Calculated properties

Co9ZnGa2 in P4/mmm, -1.5% biaxial strain in the (001) plane; TM; largest local magnetic moment (spin contribution) 1.606 μ_B
Li2NiO2 in P-3m1, spins parallel; PBEsol+SOC; largest local magnetic moment (spin contribution) 1.497 μ_B; maximum absolute m_orb over all atomic sites 0.135 μ_B
MnGe3S4 in Pmmm; DFT (PBEsol) (remark: not the ground state); largest local magnetic moment (spin contribution) 4.226 μ_B
RbLaNiO3 in C2/m; PBE+U; largest local magnetic moment (spin contribution) 1.620 μ_B